According to GGA-PBEsol, a Cd-for-Al substitution in 3C-AlN (1 in 27) has an energy of substitution of 5.77 eV.

At the r²SCAN level, a Si-for-Sc substitution in ScAl$_2$N$_3$ (space group P6$_3$mc, hexagonal) (1 in 6) (remark: doubtful: it includes the strain energy of another functional's geometry) shows an energy of substitution of 1.88 eV.

At the optB88-vdW level, a Ti-for-Ta substitution (next to 4 Nb and 4 Ta) in ordered Ta$_{0.75}$Nb$_{0.25}$ (space group Fm-3m, cubic) (1 in 24) (remark: doubtful: it includes the strain energy of another functional's geometry) shows an energy of substitution of 0.14 eV.

At the GGA-PBEsol level, a Sn-for-B substitution in a sheet of BN (under +1.6% of biaxial strain in its plane, 1 in 16) shows an energy of substitution of 5.66 eV.

At the GGA-PBEsol level, Cd substituting for Zn (site 2 of 2) in MgZn3Te4 (space group Pmm2) (1 in 12) shows an energy of substitution of 0.08 eV.

At the MACE-MPA-0 (machine-learned potential) level, a Pb-for-Sn substitution in Ni$_3$Sn (space group P6$_3$/mmc, hexagonal) (1 in 6) shows an energy of substitution of 1.30 eV.

At the r²SCAN level, a Ta-for-Th substitution in ThGa$_2$ (space group P6/mmm, hexagonal) (1 in 8) shows an energy of substitution of 3.79 eV.

According to PET-OMat-S (machine-learned potential), a Ge-for-Al substitution (next to 6 Al and 6 V) in TiV$_3$Al$_2$C$_2$ (space group P3m1, trigonal) (1 in 8) has an energy of substitution of -0.04 eV.